First-principles data

Calculations on Ti2VRh9 (P4/mmm) with r2SCAN meta-GGA (remark: metallic, and in good metals electrons carry most of the heat) yield a ratio of bulk to shear moduli (K/G) of 1.73, a longitudinal sound velocity vL of 6.54 km/s, a vt of 3.73 km/s, a mean sound speed of 4.15 km/s, a θ_Debye of 515 K and a minimal lattice thermal conductivity (k_min) of 1.4 W/mK.
Calculations on Ca2Rh4AuSb3 (P-4m2) with r2SCAN meta-GGA yield a mean Bader charge on calcium atoms of 1.45 e, a mean Bader charge on rhodium atoms of -0.68 e, a mean Bader charge on gold atoms of -0.56 e and a mean Bader charge on antimony atoms of 0.13 e.